We ran r²SCAN on In-site Ni at a perfect (undissociated) screw dislocation in InP [F$\bar{4}$3m] (Burgers vector 1/2⟨110⟩, line along ⟨110⟩, core structure: glide set, reconstructed with a double period, one defect per 16.7 Å of line) (remark: not checked against measurements) and found that its transition level above the bulk valence band (+1/0, at the core) is 0.40 eV and its transition level above the bulk valence band (0/-1, in the bulk) is 0.40 eV.

We ran HSE06 on r2SCAN geometries on Cd on Si's site at the 90° Shockley partial in Si [Fd-3m] (Burgers vector 1/6⟨112⟩, line along ⟨110⟩, glide plane (111), core structure: glide set, with the double-period reconstruction, one defect per 15.4 Å of line) (remark: not checked against measurements) and found that its transition level above the bulk valence band (-1/-2, in the bulk) is 0.83 eV.

When In on Cd's site at the Cd core of the 30° Shockley partial in CdTe [F-43m] (Burgers vector 1/6⟨112⟩, line along ⟨110⟩, glide plane (111), core structure: glide set, unreconstructed, one defect per 18.5 Å of line) is calculated with HSE06 on r2SCAN geometries (remark: not checked against measurements; includes the potential of a charged line, which depends on the cell), the transition level above the bulk valence band (+1/-1, at the core) is 0.81 eV.

When Si-site Al at a perfect (undissociated) screw dislocation in CSi [F$\bar{4}$3m] (Burgers vector 1/2⟨110⟩, line along ⟨110⟩, core structure: glide set, reconstructed with a double period, one defect per 12.3 Å of line) is calculated with r²SCAN (remark: not checked against measurements), the transition level above the bulk valence band (+1/0, at the core) is 0.42 eV and the transition level above the bulk valence band (0/-1, at the core) is 0.62 eV.

When Te_P substitutional defect in the P core of a pure-edge Lomer dislocation in GaP [F$\bar{4}$3m] (Burgers vector 1/2⟨110⟩, line along ⟨110⟩, glide plane (001), core structure: 5/7 ring, one defect per 15.4 Å of line) is calculated with r²SCAN (remark: not checked against measurements; includes the potential of a charged line, which depends on the cell; the crystal between the cell's cores is strongly sheared), the transition level above the bulk valence band (+1/-1, at the core) is 1.01 eV.

When Ge substituting for Ga at the As core of a 90° Shockley partial in AsGa [F$\bar{4}$3m] (Burgers vector 1/6⟨112⟩, line along ⟨110⟩, glide plane (111), core structure: glide set, with the double-period reconstruction, one defect per 16.0 Å of line) is calculated with HSE06 on r2SCAN geometries (remark: not checked against measurements; includes the potential of a charged line, which depends on the cell), the transition level above the bulk valence band (+1/-1, at the core) is 0.65 eV, the transition level above the bulk valence band (-1/-2, at the core) is 0.69 eV and the transition level above the bulk valence band (-2/-3, at the core) is 0.98 eV.

When Be substituting for Al at the Al core of a 30° Shockley partial in AlSb [F$\bar{4}$3m] (Burgers vector 1/6⟨112⟩, line along ⟨110⟩, glide plane (111), core structure: glide set, with its core atoms paired along the line, one defect per 17.5 Å of line) is calculated with HSE06 on r2SCAN geometries (remark: not checked against measurements; includes the potential of a charged line, which depends on the cell), the transition level above the bulk valence band (+1/-1, at the core) is 0.79 eV.

We ran r²SCAN on Na on Ga's site at the threading edge (a-type) dislocation in GaN [P63mc] (Burgers vector 1/3⟨11-20⟩, line along [0001], glide plane (1-100), core structure: 8 ring, one defect per 10.4 Å of line) (remark: not checked against measurements) and found that its transition level above the bulk valence band (0/-1, at the core) is 0.76 eV, its transition level above the bulk valence band (-1/-2, at the core) is 1.34 eV, its transition level above the bulk valence band (+1/0, in the bulk) is 0.12 eV, its transition level above the bulk valence band (0/-1, in the bulk) is 0.51 eV and its transition level above the bulk valence band (-1/-2, in the bulk) is 0.82 eV.